Simulation summary

HSE06 gives B on Ga's site next to interstitial N in wurtzite GaN (space group P63mc) (charge +1, spin 1, about Cs symmetry, nucleus: Ga with 4 N at 1.93 to 1.96 Å, 4.27 Å from the atom with the most spin, mean of 2 alike) a quadrupole coupling eQVzz/h of ⁶⁹Ga of 7.04 MHz, a field-gradient asymmetry η of 0.30, a net spin on the atom (in its Voronoi cell) of 0.007 electrons, a net s spin on the atom (in its PAW sphere) of 0.002 electrons, a net p spin on the atom (in its PAW sphere) of 0.005 electrons and a net d spin on the atom (in its PAW sphere) of 0.001 electrons.